DFT results

β-Si3N4(0001) covered with NH2 (6.0 nm⁻²) and NH (6.0 nm⁻²), band of the Si-N stretch of NH2 bonded to Si (mixed with the motion of the slab's own bonds; rock of NH2 bonded to Si; 8 modes per cell) at the reacting site after the step N-H* + MoCl5 → N-MoCl4* + HCl, cell area 1.5 nm²
functional: r2SCAN+rVV10
remark: not checked against measurements; other bonds also changed, which the equation doesn't show; the product may have lower forms
infrared intensity (per cell, field normal to the surface): 77 km/mol

EtSH adsorbed on hydroxylated α-Al2O3(1-102), with 4.1 terminal OH and 4.1 bridging OH per nm², coverage 0.82 per nm², intact
functional: rev-vdW-DF2//r2SCAN+rVV10
remark: not checked against measurements; at best metastable, as a reacted form is lower in r2SCAN+rVV10
adsorption energy (negative if bound): -1.02 eV